Computed values

We ran r2SCAN meta-GGA on Ga2BN2P in No. 44 and found that its elastic-constant Debye temperature TD is 710.0 K.
We ran SevenNet-0+D3(BJ) (machine-learned potential) on In6PSb5 in No. 5 and found that its elastic-constant Debye temperature TD is 148.6 K.
When ZrTiPdIn in No. 99 is calculated with GGA-PBEsol, the elastic-constant Debye temperature TD is 298.0 K.
We ran PET-OMat-S (machine-learned potential) on RuCo4InGa2 in No. 139 and found that its elastic-constant Debye temperature TD is 359.7 K.
We ran GGA-PBEsol on yttrium monosilicide (YSi) in No. 11 and found that its elastic-constant Debye temperature TD is 463.2 K.
We ran GGA-PBEsol on RbMgMnCl6 in C2 and found that its elastic-constant Debye temperature TD is 194.1 K.
We ran GGA-PBEsol on Pd8Cu2In in C2/m and found that its elastic-constant Debye temperature TD is 304.5 K.
When Ga3BNP3 in No. 8 is calculated with MACE-MPA-0 (machine-learned potential), the elastic-constant Debye temperature TD is 403.1 K.
We ran MACE-MPA-0 (machine-learned potential) on Cu5AgZnO8 in Immm and found that its elastic-constant Debye temperature TD is 317.8 K.
We ran GGA-PBEsol on SrScAu2Zn2 in No. 12 and found that its elastic-constant Debye temperature TD is 181.6 K.
When La2AsTe in No. 59 is calculated with GGA-PBEsol, the elastic-constant Debye temperature TD is 246.0 K.
We ran GGA-PBEsol on MgAg2GeS4 in No. 82 and found that its elastic-constant Debye temperature TD is 244.2 K.
We ran EAM (force field) on Ta3AgAu in No. 107 (remark: doubtful: it relaxed to a cell whose proportions differ from the given one's by over 8%) and found that its elastic-constant Debye temperature TD is 217.5 K.
We ran PET-MAD-S 1.6 (machine-learned potential) on Ra2Na3AgSi2S8 in No. 3 and found that its elastic-constant Debye temperature TD is 234.2 K.
When Ti10PdPt in No. 12 is calculated with PET-OMAD-S (machine-learned potential), the elastic-constant Debye temperature TD is 248.9 K.
When ordered InAs0.5Sb0.5 in No. 26 is calculated with GGA-PBEsol, the elastic-constant Debye temperature TD is 210.7 K.
When IrRh4Cu2 in No. 44 is calculated with PET-OMAD-S (machine-learned potential), the elastic-constant Debye temperature TD is 422.1 K.
We ran GGA-PBEsol on Cd2HgZnS4 in No. 121 and found that its elastic-constant Debye temperature TD is 226.6 K.
We ran GGA-PBEsol on Ag2CuPS4 in No. 82 and found that its elastic-constant Debye temperature TD is 220.8 K.
When NbV2Cr in No. 12 is calculated with PET-OMat-S (machine-learned potential), the elastic-constant Debye temperature TD is 298.9 K.
When FeP in C2/m is calculated with GGA-PBEsol, the elastic-constant Debye temperature TD is 547.9 K.
We ran GGA-PBEsol on zinc metatitanate (ZnTiO3) in No. 36 and found that its elastic-constant Debye temperature TD is 538.0 K.
When LaSc3O6 in No. 146 is calculated with r2SCAN meta-GGA, the elastic-constant Debye temperature TD is 558.3 K.
We ran GGA-PBEsol on Mg2YGa4 in No. 15 and found that its elastic-constant Debye temperature TD is 292.1 K.